Computed values

## PdPt5Cu2 (space group I4/mmm)
HSE06 results
density of states within about 0.4 eV of the Fermi energy: 0.825 states/eV per atom
highest zone-center phonon frequency of the computed cell: 224.8 cm⁻¹
E_mix (ref. Pt3Cu and Pd3Cu, both P4/mmm): -12.58 meV atom⁻¹

## NaAg3HfS4 (space group P-43m)
r2SCAN results
remark: without LO-TO splitting
ω_max(Γ): 368 cm⁻¹

## ordered Sn0.25Si0.75O2 (space group Cmmm), lattice fixed to that of GeSi3O8
HSE06+BSE results
real part of the complex refractive index at 589 nm with excitonic effects: 1.804

## Pd8Te (space group I4/mmm), under uniaxial strain of +2% in the [001] direction
rev-vdW-DF2 results
calculated energy band gap: 0.00 eV

## Ca2SnS3 (space group P-3m1)
PBEsol results
static relative permittivity: 26.5

## InAl5As3Sb3 (space group P3m1), under biaxial strain of -1.5% in the (11-20) plane
PBEsol results
remark: without LO-TO splitting
ω_max(Γ): 375 cm⁻¹

## RuPt (space group R-3m)
SevenNet-l3i5 (machine-learned potential) results
volume: 14.8 A^3/atom

## Mo2RuNi (space group Cmmm)
PBEsol results
density of states within about 0.2 eV of the Fermi energy: 0.737 states/eV per atom
average band velocity magnitude at EF: 4.289 10⁵ m/s
arithmetic mean of the Voigt and Reuss shear moduli: 124.7 GPa
polycrystalline Young's modulus (Hill): 326.1 GPa
direction-averaged Drude plasma frequency: 6.373 eV
direction-averaged ρλ: 7.266 10⁻¹⁶ Ω m²

## GeS2 (space group P42/nmc)
r2SCAN+D3(BJ) results
total energy with respect to the I-42d structure: 27.73 meV atom⁻¹

## BiGaS3 (space group P2_1/m)
HSE06 results
calculated energy band gap: 2.15 eV

## ordered HfS0.6SeTe0.4 (space group P3m1)
vdW-DF-C09 results
remark: doubtful: it includes the strain energy of another functional's geometry
formation energy per atom: -1.42 eV/atom

## ordered Sn0.25Ge0.5Si0.25Te2 (space group P-4)
r2SCAN results
remark: doubtful: it relaxed to a cell whose proportions differ from the given one's by over 8%
C13: 14.80 GPa
C33: 24.89 GPa
C44: 15.69 GPa
Poisson's ratio (Voigt–Reuss–Hill average): 0.245
polycrystalline longitudinal sound velocity: 2.291 km s⁻¹
speed of sound (shear waves, polycrystal): 1.331 km s⁻¹

## InGeGaTe3 (space group I4mm)
PBEsol results
volume: 26.8 A^3/atom

## TaNi5 (space group P-62m), -4.5% uniaxial strain along [0001], other dimensions held
optB86b-vdW results
density of states within about 0.2 eV of the Fermi energy: 0.704 states/eV per atom
strain energy per atom: 31.17 meV atom⁻¹
uniaxial stress (tension positive): -20.15 GPa

## FrLaO2 (space group P6_3/mmc)
PBEsol results
C33: 105.6 GPa
C44: 14.67 GPa
Poisson's ratio (Voigt–Reuss–Hill average): 0.320
polycrystalline longitudinal sound velocity: 3.794 km s⁻¹
speed of sound (shear waves, polycrystal): 1.953 km s⁻¹
Debye temperature from elastic constants: 235.4 K

## ordered Ga0.6Al0.4As0.8Sb0.2 (space group Cm)
PET-MAD-S 1.6 (machine-learned potential) results
volume: 24.0 A^3/atom